Computed values

ordered AlSe0.5S0.5 in P-6m2 / LDA / mh* (harmonic average over directions): 0.466 m_e / Voigt–Reuss–Hill shear modulus: 19.64 GPa / Young's modulus (Voigt–Reuss–Hill average): 49.36 GPa / elastic modulus C11: 108.3 GPa / elastic modulus C12: 28.17 GPa